DFT results

compound; space group; functional; remark; highest zone-center phonon [cm-1]
MoNb; Pm-3m, cubic; PET-OMAD-S (machine-learned potential); without LO-TO splitting; 246
Al2Co2Ti; I4mm, tetragonal; DFT (PBEsol); without LO-TO splitting; 375
Ag2BaPd; R-3m, rhombohedral; PET-MAD-S 1.6 (machine-learned potential); without LO-TO splitting; 178
CdPb3S4; Imm2, orthorhombic; PET-MAD-S 1.6 (machine-learned potential); without LO-TO splitting; 259
BiS6Sc3; P2_1/m, monoclinic; DFT (PBEsol); without LO-TO splitting; 355
In5NiY3; P-62m, hexagonal; DFT (PBEsol); without LO-TO splitting; 174
GeO6PbTe; P312, trigonal; DFT (PBEsol); without LO-TO splitting; 673
RhTi3Zn2; P4mm, tetragonal; DFT (PBEsol); without LO-TO splitting; 298
CaYZn4; Immm; DFT (PBEsol); without LO-TO splitting; 213
Sr2MgS3; P-3m1; DFT (PBEsol); without LO-TO splitting; 311
Sr2Ag2In; C2/c; DFT (PBEsol); without LO-TO splitting; 139
Co5CuTi4; P4/mmm, tetragonal; DFT (PBEsol); without LO-TO splitting; 336
ordered Cd0.4Zn0.6S0.4Se0.6; Imm2, orthorhombic; Stillinger-Weber (force field); without LO-TO splitting; 440
BiIrO4; P2_1/c, monoclinic; MACE-MPA-0 (machine-learned potential); without LO-TO splitting; 570
RhBi4; P4/nbm; MACE-MPA-0 (machine-learned potential); without LO-TO splitting; 117
ordered Ca2NCl0.5I0.5; R-3m, rhombohedral; PET-OMAD-S (machine-learned potential); without LO-TO splitting; 492